compound  symmetry  method  spin polarization ratio at the Fermi level [%]
Ba<sub>2</sub>Cu<sub>2</sub>CrF<sub>12</sub>  P-1, no. 2  r2SCAN  -100
Ca<sub>3</sub>Ni<sub>2</sub>O<sub>7</sub>  Cmc2<sub>1</sub>, no. 36  r²SCAN+U  100